## SiCl2I2 adsorbed on the Si-terminated TaSi2(10-12) surface
rev-vdW-DF2 results
shortest interfacial I–Ta bond, adsorbate I to surface Ta: 3.00 Å
d(Cl–Si) in the adsorbate: 2.05 Å
longest Si–I bond in the adsorbed species: 2.56 Å